BLYP run on zinc-blende Si₀.₅Ge₀.₅, +0.5% biaxial strain in the (001) plane finished: average volume per atom = 23.2 Å³/atom